DFT results

[r2SCAN with HSE06 band edges] Li2Ti6O13 (lithium hexatitanate) (space group C2/m), substitutional Nb impurity at the Ti site (Nb_Ti), Wyckoff position 4i (0.12, 0, 0.09), at the chemical potential limit that most favours the defect (remark: further charges may be stable): formation energy with Fermi level at valence band top (charge +1) = -3.69 eV
[r2SCAN+rVV10] As2Fr4Hg (space group R-3m): field gradient Vzz (Hg) = -70.8 ×10²¹ V/m², field gradient's asymmetry (Hg) = 0.00, quadrupole coupling size (Hg) = 663 MHz, highest NQR line (Hg) = 331 MHz
[r²SCAN] BrEu2Ni2 (space group P-6m2): plasma frequency = 2.50 eV, rms Fermi velocity = 3.61 ×10⁵ m/s, resistivity times mean free path = 34.8 ×10⁻¹⁶ Ω m², lowest plasma frequency = 0.78 eV, highest plasma frequency = 3.02 eV, resistivity times mean free path along best axis = 24.2 ×10⁻¹⁶ Ω m²
[HSE06 with spin–orbit coupling] Br3InK (space group P-3), n-type carriers: Seebeck coefficient at 600 K (doping 1e+21 per cm³) = -24 μV/K
[r2SCAN with HSE06 band edges] La6O12W (space group R-3), substitutional Co impurity at the W site (Co_W): unpaired electrons (charge 0) = 3
[r2SCAN+rVV10] copper tungsten sulfide/antimonene van der Waals heterostructure: interface dipole = 0.10 eV
[r2SCAN with spin–orbit coupling] Cr2MnSi6 (space group C222): magnetic anisotropy constant = 0.0052 MJ/m³, magnetic anisotropy energy = 0.0017 meV per magnetic atom
[r²SCAN] CrCu2Pt3 (space group Cmmm): field gradient Vzz (Cr) = -0.24 ×10²¹ V/m², field gradient's asymmetry (Cr) = 0.22, quadrupole coupling size (Cr) = 0.873 MHz, highest NQR line (Cr) = 0.440 MHz